First-principles data

According to LDA, cubic Li<sub>3</sub>SrAlTe<sub>4</sub> (P-43m) has a calculated smallest direct gap of 1.539 eV. According to PBE, Eu4HgSnS6 (P-3m1) has a density of 6.116 g/cm³, a mean distance to the nearest neighbour of 2.905 Å, a lattice constant a of 4.183 Å, a lattice constant c of 20.06 Å and a mean distance from the Eu site to its 6 nearest neighbours of 2.925 Å. According to PBEsol, monoclinic In<sub>2</sub>GeSiO<sub>7</sub> (Cm) (ε<sub>biax</sub> = -1% in the (010) plane) (remark: doubtful) has a hole mass (harmonic mean over directions) of 2.147 m_e. At the PBE+U level, monoclinic Rb<sub>3</sub>FeTi<sub>7</sub>O<sub>17</sub> (Cm) shows a lattice constant a of 16.19 Å, a lattice constant b of 3.862 Å, a lattice constant c of 12.18 Å and a β of the conventional cell of 96.70 °. At the PET-OMat-S (machine-learned potential) level, hexagonal NiFe (P-6m2) ([1-100]–[0001] shear strain: +4.5%) shows an energy relative to the unstrained cell of 4.609 meV/atom and a shear stress of 2.856 GPa. According to MACE-MPA-0 (machine-learned potential), monoclinic Hf<sub>4</sub>CoCu (C2/m) (-1.5% strain applied along the [010] axis) has a volume of 18 Å³/atom. At the PBEsol level, Sc2AgTiN4 (P-6m2) shows a density of 4.923 g/cm³, a mean distance to the nearest neighbour of 2.042 Å, a lattice constant a of 3.576 Å, a lattice constant c of 9.189 Å and a mean distance from the Ti site to its 5 nearest neighbours of 2.030 Å. At the PBEsol level, rhombohedral ScYLu<sub>2</sub>O<sub>6</sub> (R32) (at 3 gigapascals) shows a change in volume of -2.046 %.